DFT results

GGA-PBEsol gives a neutral vacant sodium site in monoclinic KNaTiO3 [C2/c] (36-atom supercell) a total magnetic moment per cell of 1 Bohr magnetons and a largest single-site spin moment (m_max) of 0.123 Bohr magnetons.